DFT results

crystal	space group	method	lowest optical phonon frequency ω_opt(Γ) [1/cm]	frequency of the highest optical mode at the Γ point (LO–TO splitting included) [1/cm]	mean polar phonon frequency [1/cm]
orthorhombic Na2CuAs	Cmcm	r2SCAN+rVV10	99	309	137